DFT results

rhombohedral Mg₂GeZnO₄ (space group R3m) was studied in SevenNet-l3i5 (machine-learned potential), where its heat of formation equals -1.80 eV per atom.
Within AM05, tetragonal RuCaO₃ (space group I4/mcm) (remark: doubtful: it includes the strain energy of another functional's geometry) is found to have a heat of formation of -1.87 eV per atom.
monoclinic PtVS₄ (space group P2/m) was studied in rSCAN (remark: doubtful: it includes the strain energy of another functional's geometry), where its heat of formation equals -0.63 eV per atom.
cubic Ag₃SbTe₄ (space group Pm-3m) was studied in PET-OMat-S (machine-learned potential), where its heat of formation equals 0.06 eV per atom.